According to GGA-PBEsol, LaHfPO$_6$ (P312, no. 149) has a static dielectric constant of 19.1.
According to GGA-PBEsol, CsMg$_4$PAs$_2$ (P4/mmm, no. 123) (remark: doubtful) has a static dielectric constant of 14.1.
According to SOGGA, KBaSb (potassium barium antimonide) (F$\bar{4}$3m, no. 216) (remark: doubtful) has a static dielectric constant of 9.8.
At the GGA-PBEsol level, MgSc2Se2Te2 (C2) shows a static dielectric constant of 9.5.
At the GGA-PBEsol level, RaAgSCl (P4/nmm, no. 129) shows a static dielectric constant of 19.2.
According to GGA-PBEsol, ZnMgSe2 (Pmc21) has a static dielectric constant of 8.6.
According to r2SCAN meta-GGA, Li$_2$GeF$_6$ (P321, no. 150) has a static dielectric constant of 6.3.
At the GGA-PBEsol level, NaNCO (R3m, no. 160) (+2.4% biaxial strain in the (0001) plane) shows a static dielectric constant of 4.5.
According to GGA-PBEsol, Mg$_2$Al$_2$O$_5$ (magnesium aluminum oxide) (P6$_3$/mmc, no. 194) has a static dielectric constant of 10.2.
According to GGA-PBEsol, chalcopyrite LiGaTe$_2$ has a static dielectric constant of 10.0.
According to GGA-PBEsol, ordered Mg$_{0.5}$Hg$_{0.5}$GeP$_2$ (I$\bar{4}$, no. 82) (remark: doubtful) has a static dielectric constant of 15.3.
According to N12, Ba$_2$AuP (barium gold phosphide) (R3m, no. 160) (remark: doubtful) has a static dielectric constant of 15.9.
According to GGA-PBEsol, YSc$_4$InN$_6$ (yttrium scandium indium nitride) (P3m1, no. 156) (remark: doubtful) has a static dielectric constant of 53.6.
According to GGA-PBEsol, Li$_4$NCl (R$\bar{3}$m, no. 166) has a static dielectric constant of 9.4.
According to GGA-PBEsol, K$_2$TeCl$_4$I$_2$ (I4/m, no. 87) has a static dielectric constant of 8.7.
According to AM05+U, LiZnBN$_2$ (I$\bar{4}$m2, no. 119) has a static dielectric constant of 6.5.
According to r2SCAN+D3(BJ), ordered Na$_{0.5}$Li$_{0.5}$NbS$_2$ (P$\bar{3}$m1, no. 164) has a static dielectric constant of 12.9.
At the GGA-PBEsol level, BaBi$_2$HfO$_6$ (barium bismuth hafnium oxide) (R3, no. 146) shows a static dielectric constant of 36.2.
At the GGA-PBEsol level, ordered Hf$_{0.5}$Zr$_{0.5}$OSe (Pmm2, no. 25) (at 8 GPa) (remark: doubtful) shows a static dielectric constant of 38.3.
At the GGA-PBEsol level, SiO$_2$ (Ia$\bar{3}$d, no. 230) (+1.5% biaxial strain in the (111) plane, other dimensions held) shows a static dielectric constant of 3.6. Experiment gives unstrained SiO2 (amorphous, fused silica) a static permittivity of 3.78.
At the GGA-PBEsol level, NaMgSb (sodium magnesium antimonide) (P4/nmm, no. 129) (-1% uniaxial strain along [110]) (remark: doubtful) shows a static dielectric constant of 17.3.
According to r2SCAN+D4, UBi$_2$O$_6$ (uranium bismuth oxide) (P$\bar{3}$m1, no. 164) has a static dielectric constant of 43.8.
At the GGA-PBEsol level, zincblende GaN (F$\bar{4}$3m, no. 216) shows a static dielectric constant of 10.5. Measurements on it find a static permittivity of 9.3 (zincblende).
According to GGA-PBEsol, Sc$_2$SbPO$_6$ (R3m, no. 160) has a static dielectric constant of 11.5.